Formula; Symmetry; Method; Average first-shell bond length around the Lu site [Å]
LuAP; Cm; GGA-PBE; 2.269